DFT results

HSE06 on r2SCAN geometries run on a-InGaZnO4, O atom (neighbours Zn at 1.90 Å (which has 4 O), Zn at 1.94 Å (4 O), Zn at 1.98 Å (4 O), In at 2.12 Å (4 O); 2.99 Å from the defect) at an O vacancy (charge +1; the missing O was bonded to 3 In; nearest metals In at 1.9 Å, In at 2.0 Å, In at 2.2 Å, Zn at 3.1 Å and In at 3.2 Å) (remark: a learned potential made the glass; it may ionize in a larger cell; this form is never the stable one in HSE06) finished: s-like net spin within the atom's PAW radius = 0.009 electrons, p-orbital spin population in the atom's PAW sphere = 0.067 electrons